Simulation summary

[r²SCAN+rVV10] Cu(111) clean surface, reaction F* + SiMe3* → SiMe3F (ligand's removal by a reducing agent's fragment; following SiMe3F → SiMe3* + F*; the grafted Si is bonded to three Cu of the surface), 0.88 nm² cell: Bader charge on the reacting Si atom in the transition state = 2.52 e, Bader charge on the reacting F atom in the transition state = -0.82 e